Crystal & Symmetry & System & Functional & Remark & Result \\
\hline
amorphous In3GaZn2O8 capped with amorphous HfO2 & - & O atom (bonded to 1 Ga at 1.85 Å and 2 Hf at 2.00 to 2.15 Å; 0.4 Å into the amorphous HfO2 from the interface) in a stack & HSE06 ΔSCF & atoms' shifts narrowly missed their lab check; one small model of the interface & O 1s core-level shift with respect to the mean binding energy in the a-HfO2 interior 0.69 eV \\
HfSiO4 & I41/amd & defect pair of a P-on-Si substitution and a P-on-Si substitution, charge 0, atom: O with 1 P at 1.55 Å and 2 Hf at 2.22 to 2.34 Å, 1.5 Å from the defect & HSE06 ΔSCF on r2SCAN geometries & such values missed their lab check & binding-energy shift of the O 1s photoemission peak from its position in the defect-free material 1.20 eV \\
amorphous Ga-Zn mixed oxide with a molar Ga-to-Zn ratio of 5:1 & - & O atom (neighbours Ga at 1.80 Å (which has 4 O), Ga at 1.84 Å (3 O); 2.34 Å from the defect) at an O vacancy (charge 0; the missing O was bonded to 3 Ga; nearest metals Ga at 1.2 Å, Ga at 1.7 Å, Ga at 2.6 Å, Ga at 3.1 Å and Ga at 3.1 Å) & HSE06 ΔSCF on r2SCAN geometries & not checked against measurements; a learned potential made the glass; includes a lasting rearrangement of the glass & O 1s binding energy relative to the average for oxygen in the defect-free film -0.84 eV \\
Ga2O3 (amorphous) & - & hydroxyl's O at interstitial H (charge +1) & LAK ΔSCF on r2SCAN geometries & a learned potential made the glass; without the cell's charged background, about 0.2 eV higher per unit of positive charge; some sites include a lasting rearrangement of the glass & mean O 1s core-level binding-energy shift over 31 sites (relative to the O mean in the defect-free film) 1.51 eV; O 1s binding energy minus its mean over O atoms in the defect-free film, lowest of 31 sites 0.84 eV; shift in O 1s core-electron binding energy (ΔCEBE) from the O average of the film without defects, maximum of 31 sites 2.08 eV; site-averaged O 1s CLS in 2-fold gallium coordination (26 sites, site BE minus mean O BE in the defect-free film) 1.51 eV; site-averaged O 1s CLS in 3-fold gallium coordination (5 sites, site BE minus mean O BE in the defect-free film) 1.48 eV \\
nitrided SiO2/4H-SiC (polar faces) & - & O atom (bonded to 2 Si at 1.60 to 1.71 Å with an angle of 128°; 2.2 Å from the defect's centre; 4.1 Å into the amorphous SiO2 from the interface at the Si face (0001) of 4H-SiC) at interstitial H (charge -1; 2.1 Å into the amorphous SiO2 from the interface at the Si face (0001) of 4H-SiC) in a stack & HSE06 ΔSCF & atoms' shifts narrowly missed their lab check; one small model of the interface & O 1s chemical shift relative to the same atom in the absence of the defect -2.00 eV \\
amorphous indium gallium zinc oxide with an atomic ratio of In:Ga:Zn = 2:3:1 & - & O atom (of a hydroxyl; neighbours Zn at 1.99 Å (which has 5 O), In at 2.12 Å (5 O); H at 0.984 Å; 0.98 Å from the defect) at interstitial H (charge -1; as a hydroxyl; nearest metals Zn at 2.4 Å, Ga at 2.6 Å, In at 2.7 Å, In at 2.8 Å and Ga at 3.0 Å) & HSE06 ΔSCF on r2SCAN geometries & a learned potential made the glass; it may ionize in a larger cell; metals trap two of the electrons, and in HSE06 such forms are almost never as stable as charge +1; without the cell's charged background, about 0.2 eV higher per unit of positive charge & O 1s binding energy relative to the average for oxygen in the defect-free film 0.62 eV \\
amorphous indium gallium zinc oxide with an atomic ratio of In:Ga:Zn = 1:4:1 & - & O atom (neighbours Ga at 1.93 Å (which has 4 O), Ga at 1.94 Å (4 O), In at 2.33 Å (5 O), In at 2.41 Å (5 O); 2.8 Å from the defect) at an O vacancy (charge +2; the missing O was bonded to 3 Ga; nearest metals Ga at 1.7 Å, Ga at 2.3 Å, Ga at 2.3 Å, Ga at 3.4 Å and Ga at 3.6 Å) & r2SCAN ΔSCF & not checked against measurements; a learned potential made the glass; without the cell's charged background, about 0.2 eV higher per unit of positive charge & O 1s binding energy relative to the average for oxygen in the defect-free film 0.68 eV \\
hydroxylated hexagonal La2O3(0001), with 10.0 OH per nm² & - & surface O atom (bonded to H and 2 La, and to Zr of the adsorbate; level with the adsorbate-free surface's top heavy atom; one of 2 alike) beside the adsorbed product of the step O-Zr(C5H5)(NMe2)2* + H2O → O-Zr(C5H5)(NMe2)(OH)* + HNMe2 (earlier: ZrCp(NMe2)3 binds at O-H and loses NMe2 as HNMe2), coverage 0.83 per nm² & r2SCAN ΔSCF on r2SCAN+rVV10 geometries & its lab check passed, but had no case like this; one of several forms of this termination; the surface is metastable, as it has a lower form; the substrate's O line converged slowly; the product may have lower forms; a little less sure, as it converged slowly & XPS chemical shift of O 1s from the substrate component 2.39 eV; final-state (screening) contribution to the O 1s binding energy shift from the substrate line 1.25 eV \\
HfZrO4 & Pc & defect pair of a W-on-Hf substitution and a Sr-on-Hf substitution, polar orthorhombic phase, Hf and Zr in alternate (001) planes, charge 0, atom: O with 1 W at 1.79 Å, 1 Zr at 2.32 Å and 1 Sr at 2.48 Å, 1.8 Å from the defect & r2SCAN ΔSCF & such values missed their lab check & O 1s binding energy shift with respect to the corresponding site in the pristine bulk 1.04 eV; O 1s core-level shift with respect to the site-averaged pristine bulk value 0.82 eV; initial-state O 1s binding-energy shift with respect to the corresponding site in the pristine crystal 1.44 eV; final-state contribution to the O 1s core-level shift relative to the same site in the perfect crystal -0.40 eV \\
amorphous indium gallium zinc oxide with an atomic ratio of In:Ga:Zn = 2:1:3 & - & O atom (neighbours Zn at 1.90 Å (which has 4 O), Zn at 1.97 Å (4 O), Zn at 1.99 Å (4 O), In at 2.17 Å (5 O); 2.78 Å from the defect) at an O vacancy holding one H (charge -1; as H on metal; the missing O was bonded to 1 In, 1 Ga and 1 Zn; nearest metals Zn at 1.7 Å, Ga at 1.7 Å, In at 2.3 Å, In at 2.8 Å and Zn at 3.2 Å) & r2SCAN ΔSCF & not checked against measurements; a learned potential made the glass; it may ionize in a larger cell; metals trap two of the electrons, and in HSE06 such forms are almost never as stable as charge +1; without the cell's charged background, about 0.2 eV higher per unit of positive charge & O 1s binding energy relative to the average for oxygen in the defect-free film -0.44 eV \\
SiO2/Si0.75Ge0.25(110) strained to Si & - & O atom (bonded to 2 Si at 1.60 Å with an angle of 122°; 4.0 Å from the defect's centre; 2.6 Å into the amorphous SiO2 from the interface) at a Si dangling bond (backed by three Si, a centre of the Pb family) with N in place of the Si (charge 0; 1.2 Å into the Si0.75Ge0.25 from the interface) in a stack & r2SCAN ΔSCF on HSE06 geometries & atoms' shifts narrowly missed their lab check; one small model of the interface & O 1s chemical shift relative to the same atom in the absence of the defect -0.12 eV \\
monoclinic ZrO2 & P21/c & Ge on Zr's site next to Si on Zr's site, charge -2, atom: O with 1 Si at 1.62 Å and 1 Zr at 2.23 Å, 1.6 Å from the defect & HSE06 ΔSCF on r2SCAN geometries & such values missed their lab check & O 1s binding energy shift with respect to the corresponding site in the pristine bulk -0.06 eV; O 1s core-level shift with respect to the site-averaged pristine bulk value -0.31 eV \\